Computed values

Within SevenNet-l3i5 (machine-learned potential), CoNiCu₃ intermetallic (Imm2) (remark: without LO-TO splitting) is found to have an ω_max(Γ) of 267 cm⁻¹.
BeCaPH (P3m1) was studied in SevenNet-0 (machine-learned potential), where its VRH shear modulus G equals 41.45 GPa, its VRH Young's modulus equals 103.8 GPa, its elastic stiffness coefficient c11 equals 148.2 GPa, its elastic stiffness coefficient c12 equals 54.37 GPa, its elastic stiffness coefficient c13 equals 34.31 GPa and its elastic stiffness coefficient c33 equals 103.3 GPa.
Within SevenNet-l3i5 (machine-learned potential), BaLaTi₂N₅ (barium lanthanum titanium nitride) (P4/mmm) (at the lattice parameters of BaLaTi₂O₅) is found to have an elastic stiffness coefficient c44 of 68.82 GPa, a ν_H of 0.331, a polycrystalline longitudinal sound velocity of 6.495 km s⁻¹, a polycrystalline transverse sound velocity of 3.267 km s⁻¹ and a Debye temperature derived from elastic moduli of 455.5 K.
Cd3S2Te (Cm) (P1 order) was studied in MACE-MPA-0+D3(BJ) (machine-learned potential), where its configurational energy (Imm2 ordering taken as zero) equals 11.68 meV/atom.